DFT results

| Formula | Symmetry | System | Functional | Result | measured |
|---|---|---|---|---|---|
| ordered Hg<sub>0.5</sub>Zn<sub>0.5</sub>S | P3m1 | - | Stillinger-Weber (force field) | lowest zone-center optical phonon frequency (negative if imaginary) 74.49 cm⁻¹ | - |
| cubic SrF<sub>2</sub> | Fm-3m | (110) plane strained biaxially by -2% | PBEsol | lowest zone-center optical phonon frequency (negative if imaginary) 216.6 cm⁻¹; ⟨ε<sub>∞</sub>⟩ 2.299; n<sub>avg</sub> (long-wavelength limit, mean over directions) 1.516 | unstrained SrF2 (Fm-3m): refractive index = 1.5 (at 200 nm); unstrained SrF2 (fluorite, Fm-3m): electronic permittivity = 2.08 |
| Cd1 Mg1 Te3 Zn1 | P3m1 | - | PET-OMAD-S+D3(BJ) (machine-learned potential) | lowest zone-center optical phonon frequency (negative if imaginary) 17.54 cm⁻¹ | - |
| Mo1 Ru6 Ti1 | P-6m2 | - | MACE-MPA-0 (machine-learned potential) | lowest zone-center optical phonon frequency (negative if imaginary) 92.33 cm⁻¹ | - |
| Ce1 O1 S1 | F-43m | - | SevenNet-0 (machine-learned potential) | lowest zone-center optical phonon frequency (negative if imaginary) 84.96 cm⁻¹ | - |
| In1 S1 | P-6m2 | - | PET-MAD-S 1.6+D3(BJ) (machine-learned potential) | lowest zone-center optical phonon frequency (negative if imaginary) 21.95 cm⁻¹ | - |
| tetragonal WSi<sub>2</sub> | I4/mmm | -3.6% strain along the [001] axis, no transverse cell relaxation | PBE | lowest zone-center optical phonon frequency (negative if imaginary) 263.3 cm⁻¹ | - |
| CuAu-ordered GaAlAs2 | P-4m2 | - | LDA | lowest zone-center optical phonon frequency (negative if imaginary) 82.32 cm⁻¹ | - |